Calculated properties

We ran DFT (PBEsol) on HfO2 (Pca2₁) doped with Zr at 25% of the cation sublattice (σ = 0, single SQS configuration, Hf24Zr8O64) and found that its mean static permittivity (at fixed strain) is 23.2, its static permittivity along the long axis a (at fixed strain) is 20.6, its static permittivity along b (at fixed strain) is 25.7 and its static permittivity along the polar axis c (at fixed strain) is 23.4. We ran r²SCAN+rVV10 on a substrate-free HfO2 film 6 cation layers thick, cut parallel to the (100) plane of the non-polar Pbcn crystal (orientation given for a 4.9 × 5.7 × 5.2 Å bulk cell, each surface carrying 1 adsorbed HF per 30 Å²) (remark: not checked against measurements) and found that its change from the bulk in the spacing between cation layers 1 and 2 (counted from the surface, mean of both faces) is 0.0 %, its change from the bulk in the spacing between cation layers 2 and 3 (counted from the surface, mean of both faces) is 0.1 % and its change from the bulk in the spacing between cation layers 3 and 4 (counted from the surface, mean of both faces) is -0.1 %. We ran r²SCAN-D4//ωB97X-D3(BJ) on the gas-phase dissociation Zr(SiMe3)Cl3 → Zr(SiMe3)Cl2 + Cl (remark: not checked against measurements) and found that its bond dissociation energy at 0 K is 5.30 eV. When the gas-phase fragmentation of GeCl(NH2)2⁺ to Cl⁺ and neutral Ge(NH2)2 is calculated with ωB97M-V//ωB97X-D3(BJ) (remark: not checked against measurements), the dissociation energy at 0 K is 8.14 eV. We ran DFT (PBEsol) on t-phase HfO2 (P42/nmc) with 6.25% Al (cation-site basis) and 1.56% compensating O vacancies (O-site basis) (lattice-matched to the polar phase's (111) plane under -2% biaxial strain, own minimum-energy orientation, cation disorder from a single Hf30Al2O63 SQS) (remark: the same calculation in r2SCAN+rVV10 missed its lab check; the tetragonal cell is distorted, and is tetragonal only on average) and found that its mean static permittivity (at fixed strain) is 26.4, its static permittivity normal to the film (at fixed strain, with its fourfold axis at about 55° to the film's normal) is 28.3, its lowest principal static permittivity (at fixed strain) is 20.0, its middle principal static permittivity (at fixed strain) is 26.9 and its highest principal static permittivity (at fixed strain) is 32.4. When the gas-phase electron-impact dissociative ionization Mo(C2H4)(CO)2 + e⁻ → C2H4⁺ + Mo(CO)2 + 2e⁻ is calculated with B2GP-PLYP-D3(BJ)//ωB97X-D3(BJ) (remark: not checked against measurements; a ground state's spin is unsure), the thermochemical threshold energy at 0 K is 12.37 eV. When CCCCC* dissociation into CCCC* and C* on the Al/Co-terminated CoAl(110) surface is calculated with r²SCAN+rVV10//rev-vdW-DF2 (remark: the same calculation in rev-vdW-DF2 missed its lab check; the slab's lower magnetic state isn't used), the activation barrier from the adsorbed reactant is 1.38 eV. When dissociative ionization of gas-phase GaCl2(NH3) by electron impact to give GaCl(NH3)⁺ + Cl + 2e⁻ is calculated with CCSD(T)//ωB97X-D3(BJ) (remark: not checked against measurements), the thermochemical threshold energy at 0 K is 10.68 eV. We ran B3LYP-D4/C-PCM on the first transition state for cleavage of the Si-N bond in the silicon nitride cluster model Si(NH2)2F-NHSiH3 by aqueous HF2⁻ (1 further explicit water, etchant at 1 mol/L, associative path; at this point: Si-F forms and H transfer) and found that its Si-N distance (bond to the leaving group) is 1.720 Å, its magnitude of the imaginary frequency is 118 cm-1, its Si-F distance (forming bond) is 2.452 Å and its angle between the forming bond and the bond to the leaving group is 81 degrees. When the gas-phase dissociation Ir(MeCp)(cod) → Ir(cod) + MeCp (cod: 1,5-cyclooctadiene) is calculated with PBE0-D3(BJ)//ωB97X-D3(BJ) (remark: not checked against measurements), the bond dissociation energy at 0 K is 4.91 eV. When CaGe (Cmcm, No. 63) (r2SCAN-optimized geometry with lattice parameters c < a < b) is calculated with r²SCAN+SOC, the ballistic conductance per area (across the (001) plane) is 0.318 ×10¹⁵ S/m², the ballistic conductance per area (across the (100) plane) is 0.228 ×10¹⁵ S/m², the ballistic conductance per area (across the (010) plane) is 0.161 ×10¹⁵ S/m², the ballistic conductance per area (across the (110) plane) is 0.229 ×10¹⁵ S/m², the ballistic conductance per area (across the (101) plane) is 0.290 ×10¹⁵ S/m² and the ballistic conductance per area (across the (011) plane) is 0.304 ×10¹⁵ S/m². When intact adsorbed AsH3 on bare Ru(0001) (coverage 0.99 per nm²) is calculated with r²SCAN on r²SCAN+rVV10 geometries (remark: at best metastable, as a reacted form is lower), the work function with the adsorbate is 4.42 eV. When an O atom (bonded to 1 In, 1 Ga and 2 Zn at 1.84 to 2.19 Å) (the lower in coupling of 2 such) in a-In–Ga–Zn–O with cation ratio In:Ga:Zn = 2:1:3 (no defects, quench #2) is calculated with r²SCAN with semicore states (remark: such values missed their lab check; a learned potential made the glass), the quadrupole coupling C_Q of ¹⁷O is -1.46 MHz. When CrOBr⁻ formation by electron attachment to gas-phase CrO2Br with loss of a neutral oxygen atom is calculated with ωB97M-V//ωB97X-D3(BJ) (remark: not checked against measurements; unsure, as CCSD(T) disagrees), the thermochemical threshold energy at 0 K is 2.13 eV. When the Ge–La pair (neutral atoms, isolated) (lowest-lying state found, measured from the free-atom dissociation limit) is calculated with scalar-relativistic Hartree-Fock (remark: not checked against measurements), the interaction energy (0.7 Å apart) is 854.6 eV, the interaction energy (0.8 Å apart) is 517.1 eV, the interaction energy (0.9 Å apart) is 320.5 eV, the interaction energy (1 Å apart) is 207.9 eV, the interaction energy (1.1 Å apart) is 139.9 eV and the interaction energy (1.2 Å apart) is 95.75 eV. When interstitial C in beta-Si3N4 (P63/m) (charge -1, spin 1/2, about Cs symmetry, nucleus: Si with 5 N at 1.76 to 1.94 Å, 1.9 Å from the atom with the most spin) is calculated with DD-PBE0 on HSE06 geometries, the net spin on the atom (in its Voronoi cell) is -0.007 electrons. We ran r²SCAN+rVV10 on a free-standing (100) slab of polar orthorhombic (Pca21) ZrO2 with 6 cation layers (polar axis along c, 2 HCl adsorbed on each surface per 26 Å² cell) (remark: not checked against measurements) and found that its change from the bulk in the spacing between cation layers 1 and 2 (counted from the surface, mean of both faces) is 0.8 %, its change from the bulk in the spacing between cation layers 2 and 3 (counted from the surface, mean of both faces) is 0.3 % and its change from the bulk in the spacing between cation layers 3 and 4 (counted from the surface, mean of both faces) is 0.2 %. When a 5-layer stack of WS2 in AbA CaC BcB AbA BaB stacking (site letters run upward through the stack, cations lowercase and anions uppercase) is calculated with optB86b-vdW (remark: not checked against measurements), the valence band maximum relative to the vacuum above is -5.246 eV and the conduction band minimum relative to the vacuum above is -4.183 eV. We ran DFT (r2SCAN) on V_O defect in amorphous In-Zn oxide, In/Zn = 2/1 (Δμ = 0 relative to ½O2, EF = CBM, sample 1 with 168 atoms) (remark: a learned potential made the glass; not checked against measurements) and found that its formation energy at the most stable site (charge +2) is 1.24 eV and its formation energy at the most stable site (charge 0) is 2.29 eV. We ran RPBE on H at the Σ3 (112)[1-10] symmetric tilt grain boundary in fcc Cu (one solute atom per 0.63 nm²) (remark: only its sign in r2SCAN was checked against measurements) and found that its Rice-Wang change in the work of separation per solute atom (negative if embrittling) (solute at its most stable site on either fracture surface) is -0.63 eV. When one impact of a neutral 50 eV Ar atom on chlorine-terminated silicon (100) in the 2×1 reconstruction (one Cl at each end of every dimer) (incident along the normal, on a line that passes 0.51 Å from Cl 1.9 Å above the top and 0.27 Å from Si at the top, slab at 0 K, depths below the host's highest atom, negative above it) is calculated with r²SCAN molecular dynamics (remark: one trajectory, not a mean), the kinetic energy of the projectile (at 0.8 fs) is 50.01 eV, the kinetic energy of the projectile (at 5 fs) is 49.93 eV, the kinetic energy of the projectile (at 9.2 fs) is 48.85 eV, the kinetic energy of the projectile (at 13.5 fs) is 41.97 eV, the kinetic energy of the projectile (at 18.7 fs) is 19.02 eV and the kinetic energy of the projectile (at 27.9 fs) is 9.47 eV. When the gas-phase dissociative ionization e⁻ + CMe → C⁺ + CH3 + 2 e⁻ is calculated with PBE0-D3(BJ)//ωB97X-D3(BJ) (remark: not checked against measurements), the thermochemical threshold energy at 0 K is 15.35 eV. We ran DFT (r2SCAN) on rock salt GaN with Zn on 6.25% of the cation sites and compensating vacancies on 2.08% of the N sites (stress-free, one quasi-random Ga45Zn3N47 cell) (remark: not checked against measurements) and found that its lattice constant a is 4.232 Å. When a magnesium-for-silicon substitution complexed with a hydrogen interstitial in low quartz (silicon dioxide) (charge 0, spin 1/2, about C1 symmetry, nucleus: Si with 4 O at 1.61 to 1.62 Å, 3.81 Å from the atom with the most spin) is calculated with hybrid DFT (HSE06), the net spin on the atom (in its Voronoi cell) is -0.001 electrons, the net s spin on the atom (in its PAW sphere) is -0.002 electrons, the net p spin on the atom (in its PAW sphere) is -0.004 electrons and the net d spin on the atom (in its PAW sphere) is 0.002 electrons. When gaseous Sr(C5Me5)2 (name: bis(pentamethylcyclopentadienyl)strontium) is calculated with ωB97M-V//ωB97X-D3(BJ) (remark: more diffuse functions might bind the anion more), the change in the anion's energy on relaxing from the neutral's geometry is -0.13 eV. When the reaction Hhfac* → hfac* + H* on Al-terminated θ-CuAl2(001) (Hhfac: hexafluoroacetylacetone (enol), hfac: hexafluoroacetylacetonate) is calculated with harmonic transition-state theory on optB88-vdW//rev-vdW-DF2 (remark: the same calculation in rev-vdW-DF2 missed its lab check on barriers), the log10 of the forward rate constant in s⁻¹ (200 °C) is 5.9, the log10 of the forward rate constant in s⁻¹ (300 °C) is 7.3, the log10 of the forward rate constant in s⁻¹ (400 °C) is 8.2 and the log10 of the reaction probability per collision from the gas (300 °C) is 0.0. When the reaction NH* + O* → OH* + N* on Si-terminated ZrSi2(021) (axes c < a < b) is calculated with harmonic transition-state theory on RPBE//rev-vdW-DF2, the log10 of the forward rate constant in s⁻¹ (200 °C, per site at unit coverages) is 1.9, the log10 of the forward rate constant in s⁻¹ (300 °C, per site at unit coverages) is 3.9, the log10 of the forward rate constant in s⁻¹ (400 °C, per site at unit coverages) is 5.2 and the log10 of the backward rate constant in s⁻¹ (300 °C, per site at unit coverages) is 8.7. We ran ωB97M-V//ωB97X-D3(BJ) on the gas-phase dissociative electron attachment e⁻ + RhCp(CO)(N2) → Rh(CO)(N2)⁻ + Cp (remark: not checked against measurements; far from the other functionals) and found that its thermochemical threshold energy at 0 K is 1.93 eV. When the aqueous cleavage of the Al-Sb bond of Al(OH)2(H2O)-SbH2 (a cluster model of AlSb) by acid hydrolysis with H3O⁺ (3 further explicit waters, etchant at 1 mol/L, hydrolysis) is calculated with ωB97M-V/C-PCM//B3LYP-D4 (remark: this method missed its lab check; includes the metal's uptake of water; the metal may hold too few waters), the Gibbs energy of the reactant complex relative to the separated reactants (25 °C) is -13.5 kJ/mol, the Gibbs energy of the first transition state relative to the separated reactants (Al-Sb breaks, 25 °C) is 31.7 kJ/mol, the Gibbs energy of the intermediate relative to the separated reactants (with the bond broken and no new group other than water on the metal, 25 °C) is 17.2 kJ/mol and the Gibbs energy of the product complex relative to the separated reactants (25 °C) is -66.2 kJ/mol. We ran PBEsol on r²SCAN+rVV10 geometries on an anatase cell of 12 TiO2 units in which yttrium replaces 2 of the titanium atoms and 1 oxygen atom is missing (lowest-energy configuration found, zero stress, space group P1, axes of the ideal anatase cell with a ≤ b) (remark: not checked against measurements) and found that its mean Born effective charge of O along a is -3.00 e, its mean Born effective charge of O along b is -2.65 e and its mean Born effective charge of O along c is -2.67 e. When the gas-phase reaction SiH3(CF3) → SiH2(CF3) + H is calculated with ωB97M(2)//PBE0-D3(BJ), the bond dissociation enthalpy at 298 K is 391.6 kJ/mol. We ran DFT (r2SCAN) on interstitial H in amorphous In-Zn oxide (In:Zn = 1:3) (mean over O sites bonded to 1 In + 2 Zn) (remark: a learned potential made the glass; not checked against measurements) and found that its energy relative to the average O site (charge +1) is -0.37 eV.